Relaxed structures from a DFT study of the aqueous cleavage of the Si-Si bond of SiH2(NH2)-SiH3 (a cluster model of silicon-rich nitride) by OH⁻; 3 further explicit waters

They can include metastable forms and fragments. Learned potentials proposed many of the starting structures.

The reactants' complex (14 H, 1 N, 4 O and 2 Si atoms, charge -1, singlet), relaxed in B3LYP-D4 in a continuum of water:
21
pbc="F F F"
N -1.525 -0.761 1.314
Si -0.313 -1.587 2.241
Si 1.781 -1.298 1.218
O -0.893 -0.986 -1.671
O 0.419 1.259 -1.567
O -0.134 2.865 -3.529
O -0.668 1.96 0.751
H -2.487 -0.799 1.656
H -1.509 -0.932 0.3
H -0.546 -3.055 2.408
H -0.3 -1.007 3.611
H 2.815 -2.018 2.012
H 1.786 -1.86 -0.159
H 2.167 0.135 1.142
H -0.338 -0.13 -1.64
H 0.105 2.249 -2.749
H 1.372 1.113 -1.475
H -0.259 3.737 -3.128
H -0.243 -1.704 -1.672
H -0.222 1.729 -0.123
H -1.008 1.089 1.059

The products' complex (14 H, 1 N, 4 O and 2 Si atoms, charge -1, singlet), relaxed in B3LYP-D4 in a continuum of water:
21
pbc="F F F"
N 0.323 -2.077 0.674
Si -0.984 -1.102 1.329
Si 2.096 1.428 -0.195
O -1.292 0.199 0.451
O -1.469 2.578 1.523
O 0.004 -2.136 -2.154
O -1.372 0.319 -2.133
H 0.328 -3.051 0.986
H 1.267 -1.707 0.794
H -2.118 -2.077 1.398
H -0.673 -0.707 2.742
H 2.024 0.714 1.103
H 3.466 1.976 -0.37
H 1.803 0.488 -1.302
H 1.123 2.546 -0.21
H -0.695 3.063 1.202
H -1.38 1.656 1.117
H -0.464 -1.282 -2.287
H 0.137 -2.161 -1.17
H -0.786 1.048 -2.383
H -1.337 0.286 -1.116

An intermediate (14 H, 1 N, 4 O and 2 Si atoms, charge -1, singlet), relaxed in B3LYP-D4 in a continuum of water:
21
pbc="F F F"
N 1.944 -1.094 0.512
Si 2.295 0.609 0.491
Si -1.759 1.737 0.892
O 1.191 1.415 -0.429
O -0.779 -1.698 0.946
O -1.771 -1.456 -1.602
O 0.344 -0.005 -2.744
H 2.093 -1.598 -0.365
H 0.179 -1.456 0.818
H 2.267 1.044 1.909
H 3.609 0.928 -0.119
H -2.373 2.863 1.717
H -2.965 1.47 -0.006
H -2.045 0.614 1.897
H 0.263 1.574 -0.011
H 2.394 -1.623 1.263
H -1.169 -0.922 1.388
H -1.445 -1.563 -0.672
H -2.526 -0.852 -1.527
H -0.411 -0.515 -2.372
H 0.663 0.528 -1.987

An intermediate (14 H, 1 N, 4 O and 2 Si atoms, charge -1, singlet), relaxed in B3LYP-D4 in a continuum of water:
21
pbc="F F F"
N -1.229 0.946 -0.248
Si -0.57 0.095 1.165
Si -0.069 -2.217 1.1
O -1.138 -0.779 -2.426
O 1.119 0.612 0.557
O 1.65 -0.484 -1.901
O 1.562 3.209 0.021
H -2.201 1.24 -0.169
H -1.409 -1.655 -2.111
H -0.314 0.746 2.499
H -2.029 -0.332 1.586
H 1.347 -2.672 0.92
H -0.55 -2.88 2.354
H -0.837 -2.877 -0.004
H -0.676 1.704 -0.647
H -1.234 -0.181 -1.624
H 1.132 3.709 0.729
H 0.738 -0.665 -2.209
H 1.507 -0.079 -1.007
H 1.808 0.309 1.166
H 1.393 2.253 0.25

An intermediate (14 H, 1 N, 4 O and 2 Si atoms, charge -1, singlet), relaxed in B3LYP-D4 in a continuum of water:
21
pbc="F F F"
N 0.173 0.753 -1.702
Si 0.76 -0.519 -0.11
Si 2.577 -1.191 -1.448
O -2.057 1.971 -0.534
O 1.128 -1.45 1.361
O -2.56 0.954 1.726
O -0.87 -0.712 3.171
H -2.83 1.689 2.295
H -0.695 1.242 -1.363
H 0.855 0.757 0.642
H -0.556 -1.162 -0.379
H 2.135 -1.589 -2.817
H 3.345 -2.337 -0.884
H 3.543 -0.068 -1.631
H -2.879 2.066 -1.036
H 0.859 1.473 -1.948
H 1.097 -2.412 1.248
H -0.064 0.259 -2.567
H -1.443 -0.116 2.631
H -2.366 1.387 0.784
H -0.151 -0.996 2.561
